Computed values

Compound  Symmetry  Case  Functional  Density of states within about 0.4 eV of the Fermi level [states/eV per atom]
Sc4Sb3Se  Cmmm  Nb_Sb defect (site 1 of 2), 1 in 12  HSEsol  0.278
Al2AgTi  I-4m2  -  r2SCAN+D3(BJ)-ATM  0.740
Ta3Si5C8  Pm  Ga_Si defect (site 4 of 5), 1 in 10  HSEsol  0.280
Zr2Al4C5  R-3m  -  HISS  0.077
Co3Si  P63/mmc  V substituting for Si, 1 in 6  r2SCAN+rVV10  1.039
Al4Au4Ba3  I-42m  V_Al[0] defect, 33-atom cell  hybrid DFT (HSE06)  0.505
Ni2PtRuSi8  P-1  Co_Ni defect, 1 in 6  DFT-PBEsol  0.245
Sn2AlY  P4/mmm  -  AM05  0.468